{"formula": "orthorhombic Sr2Ge", "sg": "Pnma", "xc": "HSE06", "net moment [μB per atom]": 0.00}
{"formula": "SbSe4I", "sg": "C2/m", "xc": "vdW-DF-cx", "net moment [μB per atom]": 0.00}
{"formula": "olivine-type NaYGeO4", "xc": "r²SCAN", "net moment [μB per atom]": 0.00}
{"formula": "AuAlSiO4", "sg": "R3c", "xc": "r²SCAN", "net moment [μB per atom]": 0.00}
{"formula": "AgZnInTe3", "sg": "C222", "xc": "r²SCAN", "net moment [μB per atom]": 0.00}
{"formula": "Ba4Ta2O9", "sg": "P-6", "xc": "r²SCANh", "net moment [μB per atom]": 0.00}
{"formula": "Zn3Ga2Se6", "sg": "C2", "xc": "HSE06", "net moment [μB per atom]": 0.00}
{"formula": "Ti5CuBi3", "sg": "P63/mcm", "xc": "revTPSS", "net moment [μB per atom]": 0.00}
{"formula": "half-Heusler MgPtSb", "xc": "PBEsol", "net moment [μB per atom]": 0.00}
{"formula": "CuRuO4", "sg": "Pnc2", "xc": "vdW-DF-cx", "net moment [μB per atom]": 0.00}
{"formula": "Pd6Ag3Te", "sg": "P21/m", "xc": "r²SCAN", "net moment [μB per atom]": 0.00}
{"formula": "Ag2GaAlSe4", "sg": "I-4", "xc": "HSE06", "net moment [μB per atom]": 0.00}
{"formula": "Cu2InAlSe2S2", "sg": "P1", "xc": "r²SCAN+rVV10", "net moment [μB per atom]": 0.00}
{"formula": "InAsO3", "sg": "Pnma", "xc": "r²SCAN+rVV10", "net moment [μB per atom]": 0.00}
{"formula": "In3AlO6", "sg": "R3", "xc": "r²SCAN", "net moment [μB per atom]": 0.00}
{"formula": "CdIn4Sb4S", "sg": "R3m", "xc": "HSE06+D3", "net moment [μB per atom]": 0.00}
{"formula": "GeSe2", "sg": "I-42d", "xc": "r²SCAN", "net moment [μB per atom]": 0.00}
{"formula": "infinite-layer CaCuO2", "xc": "r²SCAN", "net moment [μB per atom]": 0.00}
{"formula": "K3TiSe3", "sg": "C2/m", "xc": "r²SCAN+rVV10", "net moment [μB per atom]": 0.00}
{"formula": "WMo2O6", "sg": "P42/mnm", "xc": "HSE06", "net moment [μB per atom]": 0.00}
{"formula": "Nb2S", "sg": "P4/nmm", "xc": "r²SCAN", "net moment [μB per atom]": 0.00}
{"formula": "Sc6GeSe5", "sg": "C2/m", "xc": "PBEsol", "net moment [μB per atom]": 0.00}
{"formula": "Y4ZnTe3", "sg": "Cmmm", "xc": "r²SCAN+rVV10", "net moment [μB per atom]": 0.00}
{"formula": "InZr4Se8", "sg": "R-3m", "xc": "r²SCAN+rVV10", "net moment [μB per atom]": 0.00}